Simulation summary

| formula | space group | functional | volume [Å³ per atom] |
|---|---|---|---|
| Y2RuZn2 | #12 | r2SCAN | 21.0 |
| AlV2Se4 | #227 | r2SCAN | 21.3 |
| Ca2CuAs2 | C2/m | r2SCAN | 22.1 |
| KTlSb2O4 | #5 | r2SCAN | 20.4 |
| ordered K0.5Li0.5SbS2 | #63 | r2SCAN | 23.6 |
| Li2UNpN4 | #119 | r2SCAN | 13.2 |
| B2 CaCd | - | r2SCAN | 27.8 |
| LaY2Au6 | Immm | r2SCAN | 23.0 |
| TiCrRhZn | F-43m | r2SCAN | 14.1 |
| YPdPt4 | #187 | r2SCAN | 17.9 |
| Fe2Co3Zn | #65 | r2SCAN | 11.5 |
| Na3Li2AlSi2O8 | #64 | r2SCAN | 11.4 |